Calculated properties

SnInCu8Y2(210) slab [No. 115] | r²SCAN | surface energy 1.3 J/m²